Simulation summary

Q: What does HSE06 give for SnCdCu$_{2}$Te$_{3}$S [Cm]?
A: The p-type Fermi surface complexity factor calculated with the HSE06 hybrid functional is 0.9, the HSE06 hole effective mass along the lightest direction is 0.30 m_e, the HSE06 hole effective mass along the heaviest direction is 1.24 m_e, the minimum vertical separation between the two highest valence bands near the VBM (HSE06) is 0.06 eV, the assured N$_{v}$*K* for holes (HSE06) is 0.9 and the assured HSE06 hole DOS effective mass is 0.46 m_e.

Q: What does r2SCAN+rVV10 give for ordered CuAlTe$_{1.5}$S$_{0.5}$ [C2]?
A: The DOS effective mass of electrons m$_{de}$ is 0.25 m_e, the density of states effective mass of holes m$_{dh}$ is 0.67 m_e, the minimum energy separation to the next conduction band for states near the CBM is 0.66 eV, the minimum directional electron effective mass is 0.24 m_e, the maximum directional electron effective mass is 0.31 m_e and the absolute CBM offset between spin channels is 0.00 eV.

Task: estimate the r2SCAN result for an interstitial bromine atom in In$_{5}$NiEu [P4/mmm].
Answer: volume change on inserting one Br atom 39.6 Å^3 and change in total magnetic moment of the cell on adding one Br atom 0.00 μB

Task: estimate the r2SCAN result for interstitial C in Zr3O [R-3c].
Answer: binding energy E$_{b}$ of one inserted C atom 1.52 eV, volume change on inserting one C atom 4.2 Å^3 and change in total magnetic moment of the cell on adding one C atom 0.00 μB

Q: What does r2SCAN give for a (1 0 1)-oriented surface of Sn$_{2}$Cu$_{4}$Ca [I4/mcm]?
A: The work function φ is 4.14 eV.

Q: What does r2SCAN give for a (0001)-oriented surface of Pb$_{2}$PdNa$_{6}$ [R-3m]?
A: The surface energy γ is 0.26 J m⁻².

Task: estimate the r2SCAN result for a dilute Dy solute in Hf4N3 [R3m].
Answer: solution energy of Dy -0.25 eV, solution energy of Dy referenced to its chemical potential at saturation 0.49 eV and ΔV$_{rel}$(Dy) 5.1 Å^3

Task: estimate the the study of a defect in DD-RSH-CAM (with r2SCAN's lattice and size correction) result for a vacant germanium site in ordered Ge$_{0.125}$Si$_{0.875}$ [P-43m].
Answer: E$_{A}$ − E$_{VBM}$ of the defect (DD-RSH-CAM) 0.69 eV, absolute offset of the deepest germanium vacancy level from the nearest band edge with the DD-RSH-CAM hybrid functional 0.29 eV and donor level below the CBM (DD-RSH-CAM) 0.65 eV

Task: estimate the HSE06 result for MgAs4 [P41212].
Answer: calculated E$_{gap}$ 1.43 eV

Q: What does r2SCAN give for monoclinic double perovskite MoCaSr$_{2}$O$_{6}$?
A: The net magnetization is 0.00 μB/atom.

Task: estimate the r2SCAN result for B2 IrY [Pm-3m].
Answer: density 11.70 g/cc, decomposition energy (negative if stable) 0 meV atom⁻¹, cohesive energy of the solid 6.48 eV per atom and DOS at the Fermi level 0.25 per eV per atom

Task: estimate the the study of adsorption in BEEF-vdW (on RPBE's structures) result for a (10-10)-oriented surface of hexagonal SnFe$_{3}$.
Answer: BEEF-vdW error estimate for E$_{ads}$(H) 0.07 eV, BEEF-vdW error estimate for E$_{ads}$(O) 0.22 eV and BEEF-vdW error estimate for the adsorption energy of hydrogen relative to that of oxygen 0.23 eV

Q: What does r2SCAN give for Ni$_{21}$Ce$_{2}$B$_{6}$ [Fm-3m]?
A: The enthalpy of formation is -0.31 eV per atom.

Task: estimate the the study of doping limits (r2SCAN+rVV10, against HSE06's band edges) result for AlZnPS [Pmn2$_{1}$].
Answer: p-type pinning level E$_{pin}$ − E$_{VBM}$ 0.72 eV and E$_{CBM}$ − E$_{pin}$ for n-type doping 0.66 eV

Task: estimate the r2SCAN+rVV10 result for the (110) surface of B2 RhGa [Pm-3m].
Answer: work function φ 5.01 eV

Task: estimate the r2SCAN result for LiNd4Se5 [I4/m].
Answer: shear modulus G 36 GPa and E 92 GPa

Task: estimate the r2SCAN result for Zr$_{4}$BN$_{3}$ [Pm-3m] (no spin).
Answer: density 6.87 g/cc, cohesive energy of the solid 7.08 eV per atom and DOS at the Fermi level 0.297 per eV per atom

Task: estimate the r2SCAN result for the (310) surface of Pr3Si2 [P4/mbm].
Answer: work function φ 3.15 eV

Q: What does r2SCAN+rVV10 give for HfSeS [P3m1]?
A: The net magnetization is 0.00 μB/atom.

Q: What does derived from a search for surface states (r2SCAN) give for boron subphosphide (B$_{6}$P) [R-3m] (remark: may differ on a face or cut of like energy)?
A: The surface band gap as a percentage of the bulk gap at the semi-local level is 54 %.

Q: What does r2SCAN+rVV10 give for a (0 1 0)-oriented surface of C$_{6}$Te$_{2}$F$_{12}$ [P2$_{1}$/c]?
A: The surface energy γ is 0.12 J m⁻².

Q: What does r2SCAN give for the (112) surface of NbPd6Al [P4/mmm]?
A: The surface energy γ is 1.57 J m⁻².

Task: estimate the derived from a search for surface states (r2SCAN) result for ordered In$_{0.5}$Al$_{0.5}$P [P-4m2] (remark: may differ on a face or cut of like energy).
Answer: surface band gap as a percentage of the bulk gap at the semi-local level 65 %

Q: What does r2SCAN give for a (1 1 2)-oriented surface of ordered W$_{0.5}$Mo$_{0.5}$ [Cmmm]?
A: The surface energy γ is 3.50 J m⁻².